Within rVV10, SnPt2SSe5 [P3m1] is found to have a formation enthalpy of -0.34 eV atom⁻¹.
CuAu2Ag6Sn3 [C2/m] was studied in PBEsol, where its formation enthalpy equals -0.03 eV atom⁻¹.
CuZr2As3 [P-4m2] was studied in PBEsol, where its formation enthalpy equals -0.77 eV atom⁻¹.
InSnTe [R-3m] was studied in MACE-MPA-0 (machine-learned potential) (remark: doubtful: it includes the strain energy of another functional's geometry), where its formation enthalpy equals -0.23 eV atom⁻¹.
La2InAl [P4/mmm] was studied in HSE06, where its formation enthalpy equals -0.53 eV atom⁻¹.
Al3Ga2N4P [Imm2] was studied in PBEsol, where its formation enthalpy equals -0.85 eV atom⁻¹.
Ga2Al2NSb3 [Cm] was studied in HSE06, where its formation enthalpy equals -0.09 eV atom⁻¹.
HfMo3C4 [Cmmm] was studied in r2SCAN+D3(BJ), where its formation enthalpy equals -0.23 eV atom⁻¹.
La3RuZn2 [P4/mmm] was studied in SevenNet-l3i5 (machine-learned potential), where its formation enthalpy equals -0.30 eV atom⁻¹.
Within PET-OMat-S (machine-learned potential), Al3PAs2 [I-4m2] is found to have a formation enthalpy of -0.52 eV atom⁻¹.
Within WC, LiZrPdIn [F-43m] is found to have a formation enthalpy of -0.60 eV atom⁻¹.
Within r2SCAN, Cs2Ag2Cd2Te3Se [C2] is found to have a formation enthalpy of -0.76 eV atom⁻¹.
Within LDA, ZnBiBr [Cmcm] is found to have a formation enthalpy of -0.48 eV atom⁻¹.
Within r2SCAN, MgTi2Cu3 [P4/mmm] is found to have a formation enthalpy of -0.08 eV atom⁻¹.
Within r2SCAN, Cu4P [I4/m] is found to have a formation enthalpy of 0.03 eV atom⁻¹.
Within PBEsol, Ag2GeSiS4 [Fmm2] is found to have a formation enthalpy of -0.34 eV atom⁻¹.